We ran PBE0 on N on O's site next to interstitial Li in monoclinic HfO2 (P21/c) and found that its metastable double donor level (+2/+1) above E$_{v}$ is 1.83 eV, its metastable donor level (+1/0) above E$_{v}$ is 1.81 eV and its metastable acceptor level (0/-1) above E$_{v}$ is 6.06 eV.
When a missing oxygen atom in beta-Ga$_{2}$O$_{3}$ is calculated with PBE0, the metastable double donor level (+2/+1) above E$_{v}$ is 3.69 eV and the metastable donor level (+1/0) above E$_{v}$ is 2.58 eV.
When the vacancy–germanium complex ($\mathrm{v_{Zr}}$–$\mathrm{Ge_{Zr}}$) in monoclinic ZrO$_{2}$ (P2$_{1}$/c) is calculated with DFT-HSE06 (remark: Ge_Zr–v_Zr(-4) may not be converged), the metastable transition level (-3/-4) above E$_{v}$ is 2.05 eV, the metastable transition level (-3/-4) below E$_{c}$ is 3.16 eV, the metastable transition level (-4/-5) above E$_{v}$ is 4.36 eV and the metastable transition level (-4/-5) below E$_{c}$ is 0.85 eV.
When the lanthanum–lanthanum complex ($\mathrm{La_{Hf}}$–$\mathrm{La_{Hf}}$) in HfZrO$_{4}$ (Pc) (ordered alloy) is calculated with PBE0 (remark: the host may rearrange around La_Hf–La_Hf(0); La_Hf–La_Hf can rearrange into a lower defect), the metastable donor level (+1/0) above E$_{v}$ is 0.92 eV.